We ran r2SCAN+rVV10 on the reaction O-H* + MoCl5 → O-MoCl4* + HCl at a full inhibitor layer of bis(dimethylamino)dimethylsilane (bound by SiMe2(NMe2)2 + H* → SiC4H12N* + C2H7N; 1.4 per nm²), less one molecule per cell, on Cu2O(100) surface bearing 5.6 bridging OH groups per nm², representing the native oxide of copper (1.43 nm² of surface per supercell) and found that its reacting H-Cl distance at the transition state is 1.52 Å, its reacting Mo-O distance at the transition state is 1.97 Å, its reacting O-H distance at the transition state is 1.24 Å and its reacting Mo-Cl distance at the transition state is 3.66 Å.
When the reaction O-H* + HfCl4 → O-HfCl3* + HCl at a full inhibitor layer of acetylacetone (enol) (bound by Hacac + OH* → C5H7O2* + H2O; 3.1 per nm²) on amorphous Ta2O5 with 4.7 OH per 100 Å² of surface (1.27 nm² of surface per supercell) is calculated with r2SCAN+rVV10 (remark: one patch of a glass that a learned potential made; the slab has a lower form), the reacting H-Cl distance at the transition state is 1.40 Å, the reacting Hf-O distance at the transition state is 2.06 Å, the reacting O-H distance at the transition state is 1.43 Å and the reacting Hf-Cl distance at the transition state is 3.16 Å.
We ran r2SCAN+rVV10 on the reaction O-H* + MoO2Cl2 → O-MoO2Cl* + HCl at a full inhibitor layer of 1,2,4-triazole (bound by triazole + OH* → C2H2N3* + H2O; 3.4 per nm²), less one molecule per cell, on amorphous SiO2 with 4.1 OH per nm² (1.45 nm² cell) (remark: one patch of a glass that a learned potential made; the slab has a lower form) and found that its reacting H-Cl distance at the transition state is 1.53 Å, its reacting Mo-O distance at the transition state is 2.06 Å, its reacting O-H distance at the transition state is 1.22 Å and its reacting Mo-Cl distance at the transition state is 3.15 Å.
We ran r2SCAN+rVV10 on the reaction O-H* + MoCl5 → O-MoCl4* + HCl at a full inhibitor layer of butylphosphonic acid (bound by BuPO3H2 + OH* → PC4H10O3* + H2O; 4.5 per nm²), less one molecule per cell, on hydroxylated monoclinic ZrO2(-111), with 4.5 bridging OH per nm² (1.33 nm² cell) (remark: an unconfirmed saddle; the reference layer relaxed to a lower form) and found that its reacting H-Cl distance at the transition state is 1.51 Å, its reacting Mo-O distance at the transition state is 1.84 Å, its reacting O-H distance at the transition state is 1.28 Å and its reacting Mo-Cl distance at the transition state is 2.68 Å.
We ran r2SCAN+rVV10 on the reaction O-H* + MoO2Cl2 → O-MoO2Cl* + HCl at a full inhibitor layer of butylphosphonic acid (bound by BuPO3H2 + OH* → PC4H10O3* + H2O; 3.4 per nm²) on amorphous TiO2 with 4.1 OH per nm² (1.46 nm² cell) (remark: an unconfirmed saddle; one patch of a glass that a learned potential made) and found that its reacting H-Cl distance at the transition state is 1.39 Å, its reacting Mo-O distance at the transition state is 2.19 Å, its reacting O-H distance at the transition state is 1.59 Å and its reacting Mo-Cl distance at the transition state is 3.11 Å.
When the reaction [C4H10O3P]H* + HfCl4 → [C4H10O3P]HfCl3* + HCl at a full inhibitor layer of butylphosphonic acid (bound by BuPO3H2 → PC4H10O3* + ½ H2; 5.7 per nm²) on bare (0001) face of ruthenium (1.57 nm² of surface per supercell) is calculated with r2SCAN+rVV10 (remark: an unconfirmed saddle; the reference layer relaxed to a lower form), the reacting H-Cl distance at the transition state is 2.47 Å, the reacting Hf-O distance at the transition state is 3.52 Å, the reacting O-H distance at the transition state is 0.97 Å and the reacting Hf-Cl distance at the transition state is 2.32 Å.
When the reaction [C2H2N3]H* + MoCl5 → [C2H2N3]MoCl4* + HCl at a full inhibitor layer of 1,2,4-triazole (bound by triazole + OH* → C2H2N3* + H2O; 2.7 per nm²), less one molecule per cell, on amorphous Al2O3 with 7.2 OH per nm² (1.11 nm² cell) is calculated with r2SCAN+rVV10 (remark: an unconfirmed saddle; one patch of a glass that a learned potential made; the slab has a lower form), the reacting H-Cl distance at the transition state is 1.45 Å, the reacting Mo-N distance at the transition state is 2.27 Å, the reacting N-H distance at the transition state is 1.50 Å and the reacting Mo-Cl distance at the transition state is 2.67 Å.
We ran r2SCAN+rVV10 on the reaction O-H* + HfCl4 → O-HfCl3* + HCl at a full inhibitor layer of hexanethiol (bound by HexSH + OH* → C6H13S* + H2O; 4.2 per nm²), less one molecule per cell, on amorphous HfO2 with 6.7 OH per 100 Å² of surface (1.19 nm² of surface per supercell) (remark: an unconfirmed saddle; one patch of a glass that a learned potential made) and found that its reacting H-Cl distance at the transition state is 2.20 Å, its reacting Hf-O distance at the transition state is 3.01 Å, its reacting O-H distance at the transition state is 0.97 Å and its reacting Hf-Cl distance at the transition state is 2.43 Å.